Simulation summary

formula, symmetry, system, functional, remark, result
TiSi, Pnma, "dissolved Ga, rich limits set by the pure elements or spontaneous vacancies, ignoring other compounds", r2SCAN, this method missed its lab check, "activation energy for Si-vacancy-mediated diffusion at equilibrium under Ti-rich conditions, referenced to the most stable site 4.21 eV; equilibrium activation energy for diffusion by the Si vacancy mechanism, relative to its most stable site (Si-rich limit) 5.82 eV"
NbSi2, "P6222, No. 180", "zinc impurity atoms dissolved, chemical potentials bounded by the elemental phases or spontaneous vacancy formation, competing compounds not considered", PBEsol on r2SCAN geometries, the same calculation in r2SCAN missed its lab check, "activation energy for Si-vacancy-mediated diffusion at equilibrium under Nb-rich conditions, referenced to the most stable site 2.60 eV; equilibrium activation energy for diffusion by the Si vacancy mechanism, relative to its most stable site (Si-rich limit) 3.58 eV"
Si2Zr, "Cmcm, No. 63", "zinc impurity atoms dissolved, chemical potentials bounded by the elemental phases or spontaneous vacancy formation, competing compounds not considered", optB86b-vdW on r2SCAN geometries, the same calculation in r2SCAN missed its lab check, "activation energy for Si-vacancy-mediated diffusion at equilibrium under Zr-rich conditions, referenced to the most stable site 1.41 eV; equilibrium activation energy for diffusion by the Si vacancy mechanism, relative to its most stable site (Si-rich limit) 2.41 eV"
RhSi, "Pnma, No. 62", "lanthanum impurity atoms dissolved, chemical potentials bounded by the elemental phases or spontaneous vacancy formation, competing compounds not considered", r2SCAN, this method missed its lab check; may not be converged with the cell's size; this route is in doubt, "activation energy for Si-vacancy-mediated diffusion at equilibrium under Rh-rich conditions, referenced to the most stable site 1.45 eV; equilibrium activation energy for diffusion by the Si vacancy mechanism, relative to its most stable site (Si-rich limit) 4.35 eV"
NiSi, "Pnma, No. 62", "rhodium impurity atoms dissolved, chemical potentials bounded by the elemental phases or spontaneous vacancy formation, competing compounds not considered", optB86b-vdW on r2SCAN geometries, the same calculation in r2SCAN missed its lab check; may not be converged with the cell's size; this route is in doubt, "activation energy for Si-vacancy-mediated diffusion at equilibrium under Ni-rich conditions, referenced to the most stable site 2.57 eV; equilibrium activation energy for diffusion by the Si vacancy mechanism, relative to its most stable site (Si-rich limit) 5.51 eV"
CoSi2, Fm-3m, "dissolved La, rich limits set by the pure elements or spontaneous vacancies, ignoring other compounds", optB86b-vdW on r2SCAN geometries, the same calculation in r2SCAN missed its lab check; this route is in doubt, "activation energy for Si-vacancy-mediated diffusion at equilibrium under Co-rich conditions, referenced to the most stable site 1.19 eV; equilibrium activation energy for diffusion by the Si vacancy mechanism, relative to its most stable site (Si-rich limit) 1.86 eV"
RuSi, "Pm-3m, No. 221", "nickel impurity atoms dissolved, chemical potentials bounded by the elemental phases or spontaneous vacancy formation, competing compounds not considered", optB86b-vdW on r2SCAN geometries, the same calculation in r2SCAN missed its lab check; may not be converged with the cell's size; this route is in doubt, "activation energy for Si-vacancy-mediated diffusion at equilibrium under Ru-rich conditions, referenced to the most stable site 2.81 eV; equilibrium activation energy for diffusion by the Si vacancy mechanism, relative to its most stable site (Si-rich limit) 4.09 eV"
Si2Ti, "Cmcm, No. 63", "bismuth impurity atoms dissolved, chemical potentials bounded by the elemental phases or spontaneous vacancy formation, competing compounds not considered", RPBE on r2SCAN geometries, the same calculation in r2SCAN missed its lab check, "activation energy for Si-vacancy-mediated diffusion at equilibrium under Ti-rich conditions, referenced to the most stable site 0.26 eV; equilibrium activation energy for diffusion by the Si vacancy mechanism, relative to its most stable site (Si-rich limit) 0.95 eV"